{"formula": "alpha-Ga2O3", "case": "Fe at the Ga position (Fe_Ga), charge state +2, 3 unpaired electrons, free-carrier scattering neglected, defect concentration 1 × 10²⁰ cm⁻³", "xc": "r²SCAN + T-matrix and Boltzmann transport", "remark": "this method missed its lab check on dopants that give free carriers; the defect's scattering is probably a little low; leaves out scattering by the defect's spin or reorientation", "lattice thermal conductivity at 300 K (perpendicular to c) [W/(m K)]": 14.5, "lattice thermal conductivity at 300 K (along c) [W/(m K)]": 15.4}
{"formula": "amorphous indium zinc oxide with an atomic In:Zn ratio of 5:1", "case": "In atom (bonded to 5 O; 3.22 Å from the defect) at an O vacancy holding one H (charge +1; as H on metal; the missing O was bonded to 2 In and 1 Zn; nearest metals Zn at 1.9 Å, In at 2.2 Å, In at 2.6 Å, Zn at 2.7 Å and In at 3.3 Å)", "xc": "HSE06 on r²SCAN geometries", "remark": "such values missed their lab check, which had only other elements; a learned potential made the glass; includes a lasting rearrangement of the glass", "quadrupole coupling C_Q of ¹¹⁵In [MHz]": -117}
{"formula": "AlN", "case": "Ir at the Al position (Ir_Al), net magnetization 0 μB (q = +2), 1 μB (q = +1)", "xc": "hybrid DFT (HSE06)", "remark": "such energies were too low in their lab check", "vertical emission energy if radiative (electron capture at charge +2) [eV]": 3.24, "vertical photoionization energy (electron release from charge +1) [eV]": 4.75, "vertical emission energy if radiative (hole capture at charge +1) [eV]": 0.84, "vertical photoionization energy (hole release from charge +2) [eV]": 2.36}
{"formula": "near-interface Si dangling bond with three O back-bonds at SiO2/Si-strained Si0.75Ge0.25(110)", "case": "4.3 Å into the amorphous SiO2 from interface 2, total charge 0, reaction: Si-H + HF → Si-F + H2", "xc": "r²SCAN+rVV10", "remark": "one path at one site in one model; not checked against measurements", "energy of the initial state relative to the neutral passivated site alone and HF in the gas [eV]": -0.48, "energy of the transition state relative to the neutral passivated site alone and HF in the gas [eV]": 1.08, "reaction energy from separated reactants to separated products [eV]": -1.50}
{"formula": "reaction H2O2 + Si(OH)3(Si(GeH3)2(SiH3)) → H2O + Si(OH)3(OSi(GeH3)2(SiH3)) in aqueous solution", "case": "in pure water, 1 M undissociated molecules, continuum solvation only", "xc": "ωB97M-V/C-PCM//B3LYP-D4", "remark": "checked against only a few measurements", "Gibbs energy of reaction at 25 °C [kJ/mol]": -510.7}
{"formula": "(CH3)3CN ligand loss, Mo((CH3)3CN)2(N(CH3)2)2(ads) → Mo((CH3)3CN)(N(CH3)2)2(ads) + (CH3)3CN(ads), on Mo(321) with 5.4 Al atoms/nm² preadsorbed", "case": "slab cell with a surface area of 1.67 nm²", "xc": "harmonic transition-state theory on RPBE//rev-vdW-DF2", "remark": "may be too fast, as any rise to the separated fragments isn't counted", "log10 of the reaction probability per collision from the gas (300 °C)": -21.3}
{"formula": "β-Si3N4", "sg": "P63/m", "case": "C on Si's site next to Ge on Si's site, net spin 0 μB at charge -2 and 1 μB at charge -3, in a metastable form at charge -2", "xc": "DFT (r2SCAN)", "remark": "one charge is never the lowest (negative U); such energies were too low in their lab check", "vertical photoionization energy (electron release from charge -3) [eV]": 1.94, "vertical emission energy if radiative (hole capture at charge -3) [eV]": 3.05}
{"formula": "aqueous cleavage of the Si-Ge bond of SiH-Ge at a corner of a ten-atom cage cut from silicon and capped with H, as on a (111) face, with Si elsewhere (a cluster model of SiGe) by F⁻", "case": "3 additional explicit water molecules, 1 M etchant, associative mechanism", "xc": "ωB97M-V/SMD//B3LYP-D4", "remark": "this method missed its lab check; no saddle was found, so a constrained structure stands in for it", "Gibbs energy of the second transition state relative to the separated reactants (Si-Ge breaks, 25 °C) [kJ/mol]": 77.9, "Gibbs energy of the third transition state relative to the separated reactants (Si-O forms, 25 °C) [kJ/mol]": 79.0}
{"formula": "elementary step Ru(CH2CHCH2)2* + O* → Ru(CH2CHCH2)* + CH2CHCH2O* on Ru(0001)", "xc": "optB88-vdW//rev-vdW-DF2", "remark": "the same calculation in rev-vdW-DF2 missed its lab check; the saddle is only one stage's, and another may be higher; a lower path, on which other bonds change too, may exist; the barrier may be far too high, as the path may not begin at the reactant's lowest pose; DFT didn't follow the whole path", "activation barrier from the separately adsorbed reactants [eV]": 2.18}
{"formula": "amorphous indium gallium zinc oxide with an atomic ratio of In:Ga:Zn = 1:1:2", "case": "O atom (neighbours Ga at 1.87 Å (which has 4 O), In at 2.09 Å (5 O), In at 2.21 Å (7 O), Zn at 2.44 Å (5 O)), defect-free quenched configuration #5, spectral broadening 1 eV, measured ZnO peak used as the energy calibration standard", "xc": "r²SCAN with a full core hole", "remark": "such values missed their lab check; a learned potential made the glass", "onset of the O K-edge absorption (where the cross-section reaches 0.25 Mb) [eV]": 531.41, "centroid of the O K-edge absorption (over 528 to 548 eV) [eV]": 538.51, "peak energy of the O K-edge absorption (1st of 2 peaks) [eV]": 532.9, "peak energy of the O K-edge absorption (2nd of 2 peaks) [eV]": 538.3}
{"formula": "Mg_Ru in a-Ru50Ti50", "case": "sample mean, one value per site", "xc": "RPBE on r²SCAN geometries", "remark": "not checked against measurements; a learned potential made the glass; only 2 sites gave a value; sites were chosen for an easy hop of the host's atom", "barrier to hop into a neighbouring Ru vacancy [eV]": 0.29}
{"formula": "rhombohedral GaInO4Zn", "sg": "R3m", "case": "Fe at the Zn position (Fe_Zn), modeled as ordered, net defect charge +1 e, N↑ − N↓ = 5", "xc": "r²SCAN + T-matrix", "remark": "not checked against measurements; the defect's scattering is probably a little low; a charged defect's resonance can depend on the cell's size; leaves out scattering by the defect's spin or reorientation; the real, disordered material conducts heat much less well", "lowest resonant phonon-scattering frequency (sharp or broad, from the scattering phase shifts) [THz]": 5.4}
{"formula": "the gas-phase ligand exchange AlHCl2 + SiH4 → AlH2Cl + SiH3Cl", "xc": "r²SCAN-D4//ωB97X-D3(BJ)", "remark": "not checked against measurements; the saddle lies below the separated products", "activation enthalpy at 298 K (from separated reactants, singlet path) [kJ/mol]": 66.9}
{"formula": "MgF2(110)", "case": "reaction Mg(C2H5)* + F* → Mg vacancy + MgF(C2H5)(g) at a top Mg atom (originally bonded to 5 F), 1.58 nm² cell", "xc": "rev-vdW-DF2//r²SCAN+rVV10", "remark": "not checked against measurements", "desorption energy of the etch product [eV]": 3.96}
{"formula": "GaP", "case": "O-Si pair (O_P–Si_Ga), charge 0, Cs symmetry, local vibrational mode: the highest of 6, shared by the defect's Si and O", "xc": "DFT (r2SCAN)", "harmonic wavenumber [cm-1]": 886, "harmonic wavenumber (64-site cell, one k-point) [cm-1]": 887, "harmonic wavenumber (¹⁸O in place of ¹⁶O at the defect's O) [cm-1]": 853, "harmonic wavenumber (³⁰Si in place of ²⁸Si at the defect's Si) [cm-1]": 877}
{"formula": "[WO4]2- + C2H4O3 = [WO2(C2H2O3)(OH)2]2- (aqueous)", "case": "ligand, in any protonation state: glycolate", "xc": "DLPNO-CCSD(T)/CBS//B3LYP-D4 plus ωB97M-V/SMD solvation with no outer waters", "remark": "not checked against measurements, and ωB97M-V/SMD's mean absolute error on binding constants is 9.3 log units", "log10 of the equilibrium constant at 25 °C": 3.7}